Simulation summary

AuO(OH) [Pmn21] by HSE => E_f -0.3 eV atom⁻¹
pyrochlore V₂Lu₂O₇ by PBE0 => E_f -3.1 eV atom⁻¹
BiCrO3 [C2] by r²SCAN+U => E_f -1.6 eV atom⁻¹
Ce2NiN3 [Immm] by r²SCAN => E_f -1.3 eV atom⁻¹